At the DFT-r2SCAN level, Al$_{3}$Ca$_{2}$Zn$_{2}$ (C2/m, monoclinic) shows an unscreened free-carrier plasma energy ħω_p of 4.71 eV, a minimum unscreened plasma energy over polarizations of 4.10 eV, a first (lowest) plasmon energy of 12.71 eV, a Q$_{LSP}$ (−ε′/ε″) at 633 nm of 0.28, an opaque-surface solar absorptance α$_{sol}$ of 35 % and a visible light transmission (VLT) through a 10 nm film of 21 %.
According to DFT-r2SCAN, GaY$_{2}$Zn (P4/mmm, tetragonal) has an unscreened free-carrier plasma energy ħω_p of 3.77 eV, a minimum unscreened plasma energy over polarizations of 3.39 eV, a first (lowest) plasmon energy of 13.35 eV, a Q$_{LSP}$ (−ε′/ε″) at 633 nm of 0.05, an opaque-surface solar absorptance α$_{sol}$ of 44 % and a visible light transmission (VLT) through a 10 nm film of 21 %.